{"compound": "ordered MgSe0.125S0.125Te0.75", "space_group": "Pm", "system": "uniaxial strain ε = -2% along [010]", "method": "hybrid DFT (HSE06)", "volume [Å³/atom]": 30.9}
{"compound": "Cs2As2TeSSe4", "space_group": "P1", "method": "DFT-PBEsol", "volume [Å³/atom]": 33.8}